DFT results

solid hydrogen peroxide (HO), P = 2 GPa | MGGAC | computed smallest direct gap: 6.071 eV
Pd9Al2Cd (P-3m1, no. 164), in the Pd9CdIn2 lattice | HISS | density of states within about 0.4 eV of the Fermi level: 0.534 states/eV per atom
MgAg2SnTe4 (I-4, no. 82) | WC | lowest optical phonon at the zone centre (negative if imaginary): 24.55 cm⁻¹
Al2B3P4As (R3m, no. 160) | DFT (r2SCAN) | formation energy: -0.28 eV per atom
In6As5N (P31m), +0.5% biaxial strain in the (10-10) plane | r2SCAN+D4 | energy relative to the unstrained cell: 0.429 meV/atom | mean in-plane stress, positive in tension: 0.579 GPa
TiVN (P4/nmm, no. 129) | DFT-PBEsol | lowest optical phonon at the zone centre (negative if imaginary): 188.6 cm⁻¹
Ga2PbBr6 (R3, no. 146), (0001) in-plane biaxial strain of -3% | rVV10 | lowest optical phonon at the zone centre (negative if imaginary): 26.21 cm⁻¹
Y4Ir3Pd (P4/mmm) | DFT (r2SCAN) | density: 10.65 g/cm³ | mean distance to the nearest neighbour: 2.968 Å | lattice constant a: 4.803 Å | lattice constant c: 7.017 Å | mean distance from the Ir site to its 8 nearest neighbours: 2.970 Å